First-principles data

W(110) (clean surface), HfI4 adsorbed on a full inhibitor layer of trimethoxy(propyl)silane (bound by Si(nPr)(OMe)3 → SiC5H13O2* + CH2O* + ½ H2; 2.0 per nm²), slab cell with a surface area of 1.48 nm² by optB88-vdW//r²SCAN+rVV10 (remark: not checked against measurements) → energy change on adsorption of the intact molecule (negative if bound) -0.92 eV
methylated a-SiO$_{2}$ slab modeling SiOCH, bearing 2.8 Si-CH$_{3}$ groups and 1.4 OH groups per nm², butylphosphonic acid adsorbed, slab cell with a surface area of 1.45 nm² by rev-vdW-DF2//r²SCAN+rVV10 (remark: not checked against measurements; one patch of a glass that a learned potential made; the slab may have a lower form) → energy change on adsorption of the intact molecule (negative if bound) -1.19 eV
bare C54-phase TiSi$_{2}$(001), dichlorobis(cyclopentadienyl)hafnium adsorbed, slab cell with a surface area of 1.57 nm² by rev-vdW-DF2//r²SCAN+rVV10 (remark: not checked against measurements; the adsorbed molecule has a nearly broken bond; the slab has a lower form) → energy change on adsorption of the intact molecule (negative if bound) -2.32 eV
amorphous InGaZnO$_{4}$ surface with an OH density of 6.9 nm⁻², HfCl4 adsorbed on a full inhibitor layer of (dimethylamino)trimethylsilane (bound by SiMe3(NMe2) + H* → SiC3H9* + C2H7N; 3.4 per nm²), less one molecule per cell,, slab cell with a surface area of 1.16 nm² by rev-vdW-DF2//r²SCAN+rVV10 (remark: not checked against measurements; it binds more strongly between the inhibitors; one patch of a glass that a learned potential made; the slab has a lower form) → energy change on adsorption of the intact molecule (negative if bound) -0.43 eV
Ru(0001) (clean surface), H2 adsorbed on a full inhibitor layer of (dimethylamino)trimethylsilane (bound by SiMe3(NMe2) → SiC5H14N* + ½ H2; 1.9 per nm²), slab cell with a surface area of 1.57 nm² by rev-vdW-DF2//r²SCAN+rVV10 (remark: r2SCAN+rVV10 missed its lab check on layers' densities and losses; includes a rearrangement of the surface; the adsorbed molecule has a nearly broken bond) → energy change on adsorption of the intact molecule (negative if bound) -0.16 eV
amorphous TiO$_{2}$ surface with an OH density of 4.1 nm⁻², H2 adsorbed on a full inhibitor layer of acetic acid (bound by AcOH + OH* → C2H3O2* + H2O; 4.1 per nm²), slab cell with a surface area of 1.46 nm² by ωB97M-V//r²SCAN+rVV10 (remark: r2SCAN+rVV10 missed its lab check on layers' densities and losses; one patch of a glass that a learned potential made) → energy change on adsorption of the intact molecule (negative if bound) -0.09 eV
amorphous Si3N4 with 4.3 NH2 and 4.3 NH per nm², tetrakis(dimethylamido)molybdenum adsorbed on a full inhibitor layer of acetylacetone (enol) (bound by Hacac + NH2* → C5H7O2* + NH3; 3.4 per nm²), less one molecule per cell,, 1.16 nm² cell by HSE06-D3(BJ)//r²SCAN+rVV10 (remark: not checked against measurements; one patch of a glass that a learned potential made; the slab has a lower form) → energy change on adsorption of the intact molecule (negative if bound) -0.55 eV
hydroxylated m-ZrO$_{2}$($\bar{1}$11) with 4.5 bridging OH/nm², H2O adsorbed on a full inhibitor layer of butanethiol (bound by BuSH + OH* → C4H9S* + H2O; 3.0 per nm²), slab cell with a surface area of 1.33 nm² by optB88-vdW//r²SCAN+rVV10 (remark: r2SCAN+rVV10 missed its lab check on layers' densities and losses) → energy change on adsorption of the intact molecule (negative if bound) -0.86 eV